Simulation summary

polar o-Hf₀.₅Zr₀.₅O₂ with 6.25% of the cations replaced by Ge, (001)-oriented film at 0% epitaxial strain, biaxial, one Hf₁₅Zr₁₅Ge₂O₆₄ special quasirandom structure, uniform switching through the t-phase | r2SCAN+rVV10 (remark: the tetragonal structure is distorted) | mean anion displacement relative to the cations 0.484 Å | average effective charge carried by an anion during switching -1.93 e